Calculated properties

Task: estimate the ωB97M-V//ωB97X-D3(BJ) result for gaseous W(OH)4⁻ (anion of: tetrahydroxotungsten).
Answer: ground-state spin multiplicity 2

Task: estimate the ωB97M-V//ωB97X-D3(BJ) result for gaseous Ru(allyl)Cl(CO)3 (name: (allyl)tricarbonylchlororuthenium).
Answer: ground-state spin multiplicity 1

Task: estimate the ωB97M-V//ωB97X-D3(BJ) result for gaseous WCl(NH2)⁺ (cation of: amidochlorotungsten).
Answer: ground-state spin multiplicity 4

Task: estimate the ωB97M-V//ωB97X-D3(BJ) result for gaseous WI3⁻ (anion of: tungsten triiodide).
Answer: ground-state spin multiplicity 5

Q: What does ωB97M-V//ωB97X-D3(BJ) give for gaseous MoBr(CO) (name: bromo(carbonyl)molybdenum)?
A: The ground-state spin multiplicity is 6.

Task: estimate the ωB97M-V//ωB97X-D3(BJ) result for gaseous AlMe(O2CH)⁻ (rearranged, anion of: (formato)(methyl)aluminium).
Answer: ground-state spin multiplicity 1

Task: estimate the ωB97M-V//PBE0-D3(BJ) result for gaseous Mn(iPrCp)2 (remark: a ground state's spin is unsure).
Answer: ground-state spin multiplicity 2

Q: What does ωB97M-V//PBE0-D3(BJ) give for gaseous LaBr (remark: spin-contaminated; a ground state's spin is unsure)?
A: The ground-state spin multiplicity is 1.

Task: estimate the ωB97M-V//ωB97X-D3(BJ) result for gaseous Ta(NMe2)4⁻ (anion of: tetrakis(dimethylamido)tantalum) (remark: the ion is at best metastable).
Answer: ground-state spin multiplicity 1

Task: estimate the ωB97M-V//ωB97X-D3(BJ) result for gaseous RuCl3.
Answer: ground-state spin multiplicity 4

Task: estimate the ωB97M-V//ωB97X-D3(BJ) result for gaseous Mo(O)HCl⁺ (rearranged, cation of: chlorohydridooxomolybdenum).
Answer: ground-state spin multiplicity 4

Q: What does ωB97M-V//ωB97X-D3(BJ) give for gaseous Mo(CO)4(PMe3)⁺ (cation of: tetracarbonyl(trimethylphosphine)molybdenum)?
A: The ground-state spin multiplicity is 2.

Task: estimate the ωB97M-V//ωB97X-D3(BJ) result for gaseous Zr(NEt2)2⁻ (anion of: bis(diethylamido)zirconium).
Answer: ground-state spin multiplicity 2

Q: What does ωB97M-V//ωB97X-D3(BJ) give for gaseous AlH2(NEtMe2)⁺ (cation of: (ethyldimethylamine)dihydridoaluminium)?
A: The ground-state spin multiplicity is 1.

Task: estimate the ωB97M-V//ωB97X-D3(BJ) result for gaseous Mo(Si(OSiH3)3)Cl4.
Answer: ground-state spin multiplicity 2

Task: estimate the ωB97M-V//ωB97X-D3(BJ) result for gaseous SiMe2Ph⁻ (anion of: dimethyl(phenyl)silicon).
Answer: ground-state spin multiplicity 1

Task: estimate the ωB97M-V//ωB97X-D3(BJ) result for gaseous MoO(OEt) (name: ethoxooxomolybdenum).
Answer: ground-state spin multiplicity 4

Task: estimate the ωB97M-V//ωB97X-D3(BJ) result for gaseous Ti(NEtMe)2⁻ (anion of: bis(ethylmethylamido)titanium) (remark: spin-contaminated).
Answer: ground-state spin multiplicity 2

Q: What does ωB97M-V//ωB97X-D3(BJ) give for gaseous Ni(acac)2 (name: bis(acetylacetonato)nickel) (remark: a ground state's spin is unsure; spin-contaminated)?
A: The ground-state spin multiplicity is 1.

Q: What does ωB97M-V//ωB97X-D3(BJ) give for gaseous Ir(CO)(NH3)⁺ (cation of: ammine(carbonyl)iridium)?
A: The ground-state spin multiplicity is 3.

Task: estimate the ωB97M-V//PBE0-D3(BJ) result for gaseous Rh(iPr-amd)(chd) (chd: 1,3-cyclohexadiene, iPr-amd: N,N'-diisopropylacetamidinato).
Answer: ground-state spin multiplicity 1

Task: estimate the ωB97M-V//ωB97X-D3(BJ) result for gaseous AlMe(NH2)⁻ (anion of: amido(methyl)aluminium).
Answer: ground-state spin multiplicity 1

Task: estimate the ωB97M-V//ωB97X-D3(BJ) result for gaseous Rh(OMe)3⁺ (cation of: trimethoxorhodium).
Answer: ground-state spin multiplicity 2

Task: estimate the ωB97M-V//PBE0-D3(BJ) result for gaseous Fe(dmae)3 (dmae: 2-dimethylaminoethoxo).
Answer: ground-state spin multiplicity 6

Task: estimate the ωB97M-V//ωB97X-D3(BJ) result for gaseous ZrMeCl⁺ (cation of: chloro(methyl)zirconium).
Answer: ground-state spin multiplicity 2

Q: What does ωB97M-V//ωB97X-D3(BJ) give for gaseous ReCl4⁻ (anion of: rhenium tetrachloride)?
A: The ground-state spin multiplicity is 5.

Q: What does ωB97M-V//ωB97X-D3(BJ) give for gaseous FeI(CO)2⁻ (anion of: dicarbonyliodoiron) (remark: spin-contaminated)?
A: The ground-state spin multiplicity is 3.

Task: estimate the ωB97M-V//ωB97X-D3(BJ) result for gaseous C2H3⁺ (cation of: vinyl radical).
Answer: ground-state spin multiplicity 1

Task: estimate the ωB97M-V//ωB97X-D3(BJ) result for gaseous TiBr⁺ (cation of: titanium monobromide).
Answer: ground-state spin multiplicity 3

Q: What does ωB97M-V//ωB97X-D3(BJ) give for gaseous IrCl(PF3)⁻ (anion of: chloro(trifluorophosphine)iridium)?
A: The ground-state spin multiplicity is 2.

Task: estimate the ωB97M-V//ωB97X-D3(BJ) result for gaseous Rh(NO)⁺ (cation of: nitrosylrhodium).
Answer: ground-state spin multiplicity 2

Q: What does ωB97M-V//PBE0-D3(BJ) give for gaseous ZrBr2 (remark: a ground state's spin is unsure)?
A: The ground-state spin multiplicity is 3.